Calculated properties

a-InGaZnO$_{4}$ (low density, 5.24 g/cc), O atom (bonded to 1 In and 2 Zn; 2.97 Å from the defect) at interstitial H (charge -1; as H on metal; nearest metals Zn at 1.6 Å, In at 2.0 Å, Ga at 2.9 Å, Ga at 3.1 Å and In at 3.3 Å) by HSE06 on r²SCAN geometries (remark: such values missed their lab check; a learned potential made the glass; usually not the lowest form at this charge) => ¹⁷O QCC (C_Q) 5.93 MHz
a-InGaZnO (In:Ga:Zn = 3:2:1), O atom (bonded to 1 In, 1 Ga and 2 Zn; 2.88 Å from the defect) at interstitial H (charge +1; as a hydroxyl; nearest metals Zn at 2.4 Å, Ga at 2.5 Å, In at 2.6 Å, In at 2.9 Å and Ga at 3.0 Å) by HSE06 on r²SCAN geometries (remark: such values missed their lab check; a learned potential made the glass) => ¹⁷O QCC (C_Q) -2.71 MHz
a-InGaZnO (In:Ga:Zn = 2:1:2), O atom (bonded to 1 In, 1 Ga and 3 Zn; 3.37 Å from the defect) at an O vacancy (charge 0; the missing O was bonded to 1 In and 2 Ga; nearest metals Ga at 1.2 Å, In at 1.9 Å, Ga at 2.1 Å, Ga at 3.3 Å and Zn at 3.4 Å) by HSE06 on r²SCAN geometries (remark: such values missed their lab check; a learned potential made the glass; it may ionize in a larger cell) => ¹⁷O QCC (C_Q) -1.19 MHz
a-InGaZnO (In:Ga:Zn = 1:4:1), O atom (bonded to 1 In and 2 Ga at 1.83 to 2.02 Å), defect-free, melt-quenched sample 1 by HSE06 on r²SCAN geometries (remark: such values missed their lab check; a learned potential made the glass) => ¹⁷O QCC (C_Q) 5.32 MHz
a-InGaZnO (In:Ga:Zn = 1:2:1), O atom (bonded to 3 In and 1 Ga at 1.88 to 2.22 Å), defect-free, melt-quenched sample 4 by HSE06 on r²SCAN geometries (remark: such values missed their lab check; a learned potential made the glass; the sign means little, as η is near 1) => ¹⁷O QCC (C_Q) -2.20 MHz
a-In$_{2}$O$_{3}$, O atom (bonded to 4 In; 3.79 Å from the defect) at an O vacancy (charge +2; the missing O was bonded to 3 In; nearest metals In at 2.5 Å, In at 2.7 Å, In at 2.8 Å, In at 2.9 Å and In at 3.6 Å) by DFT (r2SCAN) (remark: such values missed their lab check; a learned potential made the glass) => ¹⁷O QCC (C_Q) -2.52 MHz, asymmetry parameter of the nuclear quadrupole interaction 0.51
amorphous Ga-Zn oxide (Ga:Zn = 5:1), O atom (bonded to 3 Ga at 1.85 to 1.98 Å), defect-free, quenched sample 1 by DFT (r2SCAN) (remark: such values missed their lab check; a learned potential made the glass; the sign means little, as η is near 1) => ¹⁷O QCC (C_Q) 4.25 MHz, asymmetry parameter of the nuclear quadrupole interaction 0.98
a-InGaZnO (In:Ga:Zn = 1:3:2), O atom (bonded to 1 In and 2 Ga; 3.00 Å from the defect) at an O vacancy (charge 0; the missing O was bonded to 1 In, 1 Ga and 2 Zn; nearest metals Ga at 1.4 Å, Zn at 1.4 Å, In at 2.5 Å, Zn at 2.7 Å and Zn at 3.4 Å) by LAK on r²SCAN geometries (remark: such values missed their lab check; a learned potential made the glass) => ¹⁷O QCC (C_Q) 5.62 MHz
amorphous In-Ga-Zn oxide (In:Ga:Zn = 1:1:2), O atom (bonded to 2 In and 1 Ga at 1.82 to 2.15 Å), defect-free, quenched sample 1 by DFT (r2SCAN) (remark: such values missed their lab check; a learned potential made the glass) => ¹⁷O QCC (C_Q) 5.08 MHz, asymmetry parameter of the nuclear quadrupole interaction 0.06
a-InGaZnO (In:Ga:Zn = 4:1:1), O atom (bonded to 4 In at 2.09 to 2.46 Å), defect-free, melt-quenched sample 3 by DFT (r2SCAN) (remark: such values missed their lab check; a learned potential made the glass) => ¹⁷O QCC (C_Q) 3.66 MHz, asymmetry parameter of the nuclear quadrupole interaction 0.45
a-Ga$_{2}$O$_{3}$, O atom (bonded to 3 Ga; 3.31 Å from the defect) at an O vacancy holding one H (charge +1; as H on metal; the missing O was bonded to 3 Ga; nearest metals Ga at 1.8 Å, Ga at 1.9 Å, Ga at 2.4 Å, Ga at 3.3 Å and Ga at 3.6 Å) by LAK on r²SCAN geometries (remark: such values missed their lab check; a learned potential made the glass) => ¹⁷O QCC (C_Q) 5.28 MHz
a-InGaZnO (In:Ga:Zn = 2:1:1), O atom (bonded to 3 In and 1 Ga; 3.26 Å from the defect) at an O vacancy holding two H (charge +2; as one H on metal and a hydroxyl; the missing O was bonded to 3 In; nearest metals In at 1.9 Å, In at 2.1 Å, In at 2.3 Å, In at 3.1 Å and Ga at 3.3 Å) by LAK on r²SCAN geometries (remark: such values missed their lab check; a learned potential made the glass) => ¹⁷O QCC (C_Q) -2.08 MHz
amorphous In-Zn-O with In:Zn = 2:1, O atom (bonded to 2 In and 2 Zn at 1.95 to 2.21 Å), defect-free, melt-quenched sample 1 by HSE06 on r²SCAN geometries (remark: such values missed their lab check; a learned potential made the glass; the sign means little, as η is near 1) => ¹⁷O QCC (C_Q) -1.32 MHz
amorphous In-Ga-Zn oxide (In:Ga:Zn = 5:1:6), O atom (neighbours Zn at 2.06 Å (which has 4 O), In at 2.09 Å (4 O), In at 2.12 Å (5 O); 2.04 Å from the defect) at an O vacancy (charge +2; the missing O was bonded to 4 In; nearest metals In at 1.8 Å, In at 2.2 Å, In at 2.2 Å, In at 2.8 Å and In at 3.6 Å) by LAK on r²SCAN geometries (remark: such values missed their lab check; a learned potential made the glass; includes a lasting rearrangement of the glass) => ¹⁷O QCC (C_Q) 5.20 MHz, asymmetry parameter of the nuclear quadrupole interaction 0.39
amorphous In-Ga-Zn oxide (In:Ga:Zn = 5:1:3), O atom (bonded to 2 In, 1 Ga and 1 Zn; 3.60 Å from the defect) at interstitial H (charge -1; as a hydroxyl; nearest metals Ga at 2.4 Å, Ga at 2.6 Å, Zn at 2.6 Å, In at 2.7 Å and In at 2.8 Å) by HSE06 on r²SCAN geometries (remark: such values missed their lab check; a learned potential made the glass; it may ionize in a larger cell; metals trap two of the electrons, and in HSE06 such forms are almost never as stable as charge +1; includes a lasting rearrangement of the glass) => ¹⁷O QCC (C_Q) 2.55 MHz
a-InGaZnO (In:Ga:Zn = 3:1:1), O atom (bonded to 2 In and 1 Ga; 3.27 Å from the defect) at interstitial H (charge -1; as a hydroxyl; nearest metals Ga at 2.5 Å, In at 2.7 Å, In at 3.0 Å, In at 3.0 Å and In at 3.3 Å) by LAK on r²SCAN geometries (remark: such values missed their lab check; a learned potential made the glass; it may ionize in a larger cell; metals trap two of the electrons, and in HSE06 such forms are almost never as stable as charge +1; includes a lasting rearrangement of the glass) => ¹⁷O QCC (C_Q) -3.12 MHz